Simulation summary

| compound | system | functional | distance from Cd to C (the 4 nearest C) [Å] | stretching force constant between Cd and C (the 4 nearest C) [eV/Å²] |
|---|---|---|---|---|
| zinc-blende SiC | Cd atom occupying a Si lattice site, q = +1, 3 unpaired spins | r2SCAN | 2.18 | 6.3 |